Calculated properties

Calculations on a native fluorine interstitial in Cd1 F6 Sn1 (space group R-3, No. 148) with r2SCAN with HSE06 band edges yield a zero phonon line (electron capture at charge 0) of 3.85 eV, a relaxation energy (electron capture at charge 0) of 2.75 eV, a mean phonon energy (electron capture at charge 0) of 47 meV, a lower bound on the Huang Rhys factor (electron capture at charge 0) of 59.0, a classical barrier to nonradiative capture (electron capture at charge 0) of 0.11 eV and an emission peak if radiative (electron capture at charge 0) of 1.11 eV.